{"compound": "gas-phase reaction CrO2(NMe2)2 → CrO2(NMe2) + NMe2", "method": "PBE0-D3(BJ)", "initial-state Cr-N bond length for the ligand that is lost [Å]": 1.799, "overall Wiberg-Mayer bond order between the leaving ligand and the rest of the complex": 0.93, "relaxed force constant of the cleaved bond, before cleavage [N/m]": 384, "Bader fragment charge of the leaving ligand before dissociation [e]": -0.28, "vertical electronic dissociation energy (unrelaxed fragments) [kJ/mol]": 267}